Calculated properties

| Crystal | Space group | Case | Method | Remark | Result |
|---|---|---|---|---|---|
| (100)-oriented ordered Cd0.6Hg0.4S0.8Se0.2 surface | I-4m2 | 6.3 Å film | GGA-PBEsol | - | E_vac − E_CBM 4.40 eV |
| MoRh2Cu | I4/mmm | - | GGA-PBEsol | - | volume 13.4 Å^3/atom |
| Ga4Al4TeSe7 | P3m1 | neutral Ga vacancy (site 1 of 4), 48-atom cell, from the pure elements | DFT-LDA | doubtful: it includes the strain energy of another functional's geometry | defect formation enthalpy ΔH_f 1.40 eV |
| Al2GaP3 | Cc | - | GGA-PBEsol | - | polycrystalline transverse sound velocity 4.036 km s⁻¹; Debye temperature from elastic constants 489.5 K |
| (100)-oriented Ni4Pd surface | C2/m | 3.6 Å film | DFT-LDA | doubtful: it includes the strain energy of another functional's geometry | surface energy per unit area 2.89 J/m² |
| Mg3Pt7 | C2/m | (100) surface, 13.9 Å film | GGA-PBEsol | - | average DOS within approximately ±0.2 eV of the Fermi level 0.664 states/eV per atom |
| CrPO5 | P4/n | - | HISS | - | m_e* 2.47 m0 |
| Zn7Ta | Fm-3m | neutral O interstitial defect (O_{i}), 32-atom cell, Ta-rich | r²SCAN | doubtful | defect formation enthalpy ΔH_f -0.03 eV |
| Cu2RhBa | R3m | - | r²SCAN | - | formation energy -0.12 eV per atom |
| Pb6STe5 | P-1 | - | HSE | - | calculated maximum gap around the Fermi energy 1.128 eV; calculated HOMO-LUMO energy gap ΔE_HL 1.128 eV |
| (110)-oriented CuAg9 surface | C2/m | 11.2 Å film | EAM (force field) | - | surface energy per unit area 1.04 J/m² |
| Al4Ba3 | Immm | - | HISS | - | calculated bandgap energy 0.00 eV |